DFT results

Compound	Method	Remark	Lowest-barrier direction's hop activation energy [eV]	Surface exchange barrier [eV]
lone cobalt adatom on a pseudomorphic Cu monolayer film on Ru(0001)	DFT (PBEsol)	not checked against measurements; the added element's arrangement is assumed	0.066	0.087